DFT results

At the r2SCAN level, the indium-yttrium pair (In_Sn–Y_Sn) in alpha-SnO (P4/nmm) (charge 0) (remark: such values missed their lab check, which had only other elements) shows an initial-state Sn 3d core-level shift ΔEB with respect to the perfect crystal for the atom at 3.2 Å from the defect centre of 0.10 eV, an initial-state Sn 3d core-level shift ΔEB with respect to the perfect crystal for the atom at 3.8 Å from the defect centre of 0.05 eV, an initial-state Sn 3d core-level shift ΔEB with respect to the perfect crystal for the atom at 4.2 Å from the defect centre of 0.14 eV, a Sn 3d binding-energy shift from the defect-free crystal in the initial-state approximation (average of 2 atoms 4.6 Å from the defect center) of 0.03 eV, an initial-state Sn 3d core-level shift ΔEB with respect to the perfect crystal for the atom at 4.7 Å from the defect centre of -0.08 eV and an initial-state Sn 3d core-level shift ΔEB with respect to the perfect crystal for the atom at 4.8 Å from the defect centre of -0.07 eV.